formula & case & method & remark & mean anion displacement between the two polarization states, relative to the cations [Å] & mean effective charge of an anion over its switching displacement [e] \\
\hline
lanthanum-doped Hf$_{0.5}$Zr$_{0.5}$O$_{2}$ in the polar Pca2_1 phase, La on 6.25% of cation sites with compensating V_O on 1.56% of O sites & film orientation (001), biaxial strain 0%, one Hf$_{15}$Zr$_{15}$La$_{2}$O$_{63}$ SQS, switching path: uniform, via tetragonal & r²SCAN+rVV10 & the tetragonal structure is distorted & 0.516 & -1.96 \\
polar orthorhombic (Pca21) ZrO2 with Ti on 6.25% of the cation sites & (111) film at -1% biaxial strain, one quasi-random Zr30Ti2O64 cell, uniform polarization reversal through the tetragonal structure & r²SCAN+rVV10 & - & 0.583 & -1.98 \\
charge-compensated Y/Ce co-doped polar orthorhombic HfO$_{2}$ (Pca2_1) with Y on 12.5% and Ce on 6.25% of cation sites and vacancies on 3.12% of O sites & stress-free, one Hf$_{26}$Y$_{4}$Ce$_{2}$O$_{62}$ SQS, homogeneous ferroelectric reversal, oxygen shifting across the cation planes via the Pbcm phase & r²SCAN+rVV10 & the polar phase is strongly distorted & 0.895 & -2.01 \\
Pca2₁ HfO$_{2}$ with 12.5% Ce on the cation sites & fully relaxed, one Hf$_{28}$Ce$_{4}$O$_{64}$ SQS, uniform switching through the tetragonal P4_2/nmc structure & r²SCAN+rVV10 & - & 0.540 & -1.93 \\
polar orthorhombic (Pca21) HfO2 with Al on 6.25% of the cation sites and compensating vacancies on 1.56% of the O sites & (001) film at +1% biaxial strain, one quasi-random Hf30Al2O63 cell, uniform polarization reversal through the tetragonal structure & r²SCAN+rVV10 & the tetragonal structure is no minimum here, so the path may pass by others & 0.449 & -1.91 \\
polar orthorhombic (Pca21) ZrO2 with Ca on 3.12% of the cation sites and compensating vacancies on 1.56% of the O sites & (001) film at -2% biaxial strain, one quasi-random Zr31CaO63 cell, uniform polarization reversal with the polar and spacer layers swapping roles & r²SCAN+rVV10 & - & 0.565 & -2.05 \\
wurtzite Al$_{0.67}$Sc$_{0.33}$N doped with Si (12.5% of cation sites), charge-compensated by cation vacancies (4.17% of cation sites) & cell relaxed to zero stress, single Al$_{24}$Sc$_{16}$Si$_{6}$N$_{48}$ SQS, all units switched together via the layered hexagonal phase & r²SCAN+rVV10 & - & 1.020 & -3.06 \\
charge-compensated La/Al co-doped polar orthorhombic ZrO$_{2}$ (Pca2_1) with La on 3.12% and Al on 3.12% of cation sites and vacancies on 1.56% of O sites & stress-free, one Zr$_{30}$LaAlO$_{63}$ SQS, homogeneous ferroelectric reversal, oxygen shifting across the cation planes via the Pbcm phase & r²SCAN+rVV10 & - & 0.714 & -2.00 \\
yttrium-doped Hf$_{0.5}$Zr$_{0.5}$O$_{2}$ in the polar Pca2_1 phase, Y on 6.25% of cation sites with compensating V_O on 1.56% of O sites & film orientation (001), biaxial strain -2%, one Hf$_{15}$Zr$_{15}$Y$_{2}$O$_{63}$ SQS, switching path: uniform, via tetragonal & r²SCAN+rVV10 & - & 0.555 & -2.03 \\
polar orthorhombic Pca2_1 phase of HfO$_{2}$ with 12.5% of its cations replaced by Al plane by plane in adjacent planes normal to its a axis and 3.12% of its O sites vacant for charge compensation & no applied stress, Hf$_{28}$Al$_{4}$O$_{62}$ supercell, polarization reversed uniformly by way of the tetragonal phase & r²SCAN+rVV10 & the tetragonal structure is distorted & 0.394 & -1.92 \\
polar orthorhombic (Pca21) ZrO2 with Cr on 12.5% of the cation sites and compensating vacancies on 3.12% of the O sites & stress-free, one quasi-random Zr28Cr4O62 cell, uniform polarization reversal with oxygen crossing the cation planes, through Pbcm & r²SCAN+rVV10 & includes an atom's hop to another site & 0.801 & -2.02 \\
charge-compensated La/Ti co-doped polar orthorhombic HfO$_{2}$ (Pca2_1) with La on 12.5% and Ti on 6.25% of cation sites and vacancies on 3.12% of O sites & stress-free, one Hf$_{26}$La$_{4}$Ti$_{2}$O$_{62}$ SQS, homogeneous ferroelectric reversal, oxygen shifting across the cation planes via the Pbcm phase & r²SCAN+rVV10 & the polar phase is strongly distorted; includes an atom's hop to another site & 0.887 & -2.02 \\
polar orthorhombic ZrO$_{2}$ (space group Pca2_1) with 6.25% of the cations replaced by Y and 6.25% by Nb & film orientation (001), biaxial strain -2%, one Zr$_{28}$Y$_{2}$Nb$_{2}$O$_{64}$ SQS, switching path: uniform, via tetragonal & r²SCAN+rVV10 & - & 0.605 & -2.05 \\
ZrO$_{2}$ (Pca2₁) & biaxial strain +1% in the (001) film plane, domain-wall-free switching along the path that swaps polar and spacer layers & r²SCAN+rVV10 & - & 0.555 & -1.93 \\
wurtzite AlN co-doped with Zn (8.33% of cation sites) and Ta (4.17% of cation sites) & cell relaxed to zero stress, single Al$_{42}$Zn$_{4}$Ta$_{2}$N$_{48}$ SQS, all units switched together via the layered hexagonal phase & r²SCAN+rVV10 & - & 1.185 & -2.96 \\
Pca2₁ ZrO$_{2}$ with 6.25% Ce on the cation sites & +1% biaxially strained (001) film, disorder represented by a single Zr$_{30}$Ce$_{2}$O$_{64}$ SQS, concerted polarization flip via Pbcm as the oxygens pass between cations from one side of their plane to the other & r²SCAN+rVV10 & - & 0.735 & -2.06 \\
lutetium-doped HfO$_{2}$ in the polar Pca2_1 phase, Lu on 12.5% of cation sites with compensating V_O on 3.12% of O sites & at zero stress, one Hf$_{28}$Lu$_{4}$O$_{62}$ SQS realization, spatially uniform switching, roles of polar and spacer layers exchanged & r²SCAN+rVV10 & - & 0.499 & -1.95 \\
wurtzite GaN with 4.17% Nd on the cation sublattice & cell relaxed to zero stress, single Ga$_{46}$Nd$_{2}$N$_{48}$ SQS, all units switched together via the layered hexagonal phase & r²SCAN+rVV10 & - & 1.279 & -2.97 \\
polar orthorhombic (Pca21) ZrO2 with Y on 6.25% of the cation sites and compensating vacancies on 1.56% of the O sites & (111) film at -3% biaxial strain, one quasi-random Zr30Y2O63 cell, uniform polarization reversal with oxygen crossing the cation planes, through Pbcm & r²SCAN+rVV10 & - & 0.713 & -2.00 \\
polar orthorhombic (Pca21) ZrO2 with Ca on 3.12% of the cation sites and Mo on 3.12% of the cation sites & stress-free, one quasi-random Zr30CaMoO64 cell, uniform polarization reversal through the tetragonal structure & r²SCAN+rVV10 & - & 0.567 & -1.97 \\
HfO$_{2}$ (Pca2₁) & 0% biaxially strained (101) film, homogeneous polarization reversal along the T-phase path & r²SCAN+rVV10 & - & 0.572 & -1.95 \\
polar orthorhombic (Pca21) ZrO2 with Si on 6.25% of the cation sites & (001) film at -1% biaxial strain, one quasi-random Zr30Si2O64 cell, uniform polarization reversal through the tetragonal structure & r²SCAN+rVV10 & - & 0.493 & -1.99 \\
calcium-doped Hf$_{0.5}$Zr$_{0.5}$O$_{2}$ in the polar Pca2_1 phase, Ca on 3.12% of cation sites with compensating V_O on 1.56% of O sites & +3% biaxially strained (111) film, disorder represented by a single Zr$_{16}$Hf$_{15}$CaO$_{63}$ SQS, concerted polarization flip via Pbcm as the oxygens pass between cations from one side of their plane to the other & r²SCAN+rVV10 & - & 0.805 & -2.02 \\
Pca2₁ HfO$_{2}$ with 6.25% Si on the cation sites & (001) epitaxial film, biaxial strain of 0%, alloy modelled by one Hf$_{30}$Si$_{2}$O$_{64}$ SQS, spatially uniform switching where the spacer layers turn polar and the polar layers turn into spacers & r²SCAN+rVV10 & - & 0.428 & -1.91 \\